Calculated properties

compound; space group; system; functional; remark; result
hydroxylated monoclinic ZrO2(-111), with 4.5 bridging OH per nm²; -; "reaction O-H* + HfCl4 → O-HfCl3* + HCl at a full inhibitor layer of bis(dimethylamino)dimethylsilane (bound by SiMe2(NMe2)2 + H* → SiC4H12N* + C2H7N; 2.3 per nm²), 1.33 nm² cell"; optB88-vdW//r2SCAN+rVV10; "not checked against measurements; a higher saddle may lie on the way; from a constrained structure, not a true saddle; the reference layer relaxed to a lower form; the true top may be higher"; "E_TS relative to the separated reactants 2.33 eV; energy barrier with respect to the adsorbed state 2.79 eV; change in transition-state energy due to the inhibitor (inhibited − uninhibited, most favorable site on each) 4.43 eV"
zinc-blende AlAs; F-43m; vacancy of Al next to a vacancy of As, in its lowest form at each charge; DD-r2SCAN; not checked against measurements; "relaxation volume ΔV_rel of the +1 charge state, Fermi energy at the valence band edge 3.4 Å^3; defect relaxation volume in charge state +1 at E_F = E_CBM 0.5 Å^3; minimum dE_f/dε over defect orientations for biaxial tensile strain in the (001) plane, q = +1, E_F at the VBM -53 meV/%; biaxial strain coefficient of the defect formation energy ((001) plane, tensile positive), highest value over all orientations, charge state +1, Fermi energy at the valence-band edge 0 meV/%; rate of change of the formation energy with uniaxial-stress tensile strain along [110], q = +1, Fermi energy at the valence band edge, lowest value over orientations -49 meV/%; max. dE_f/dε over orientations (uniaxial stress ∥ [110], tensile ε > 0, q = +1, E_F = E_VBM) 6 meV/%"
loss of one H atom from adsorbed C2H4 to the Mo(111) surface, leaving CH2CH* and H*; -; -; harmonic transition-state theory on optB88-vdW//rev-vdW-DF2; the same calculation in rev-vdW-DF2 missed its lab check on barriers; "log10 k_fwd (s⁻¹) at 200 °C 6.2; log10 k_fwd (s⁻¹) at 300 °C 7.4; log10 k_fwd (s⁻¹) at 400 °C 8.2; log₁₀(k_−1/s⁻¹), reverse step, per site with θ = 1 for each reacting adsorbate, T = 300 °C 5.7; log10 of the reactive sticking coefficient at 300 °C 0.0"
Ir(111)-adsorbed Ir(CF3C(O)CC(CF3)O)(CO)2; -; -; rev-vdW-DF2; -; "longest C-C bond length in the adsorbate 1.55 Å; longest carbon-fluorine bond length in the adsorbate 1.36 Å"